{"formula": "trigonal In₂Te₆Zn₃", "sg": "P3m1, trigonal", "case": "Hg_In defect (4-fold site), 1 in 6", "xc": "LDA+U", "remark": "doubtful: the moment doesn't fit the electron count, so bands are partly filled on this k-mesh", "net spin magnetic moment per cell [μ_B]": 0.557, "largest local spin magnetic moment μ_spin [μ_B]": 0.052}
{"formula": "orthorhombic GeLi₄O₄", "sg": "Cmcm, orthorhombic", "case": "Va_Li⁰ defect (site 1 of 2), 36-atom cell", "xc": "AM05", "net spin magnetic moment per cell [μ_B]": 1, "largest local spin magnetic moment μ_spin [μ_B]": 0.157}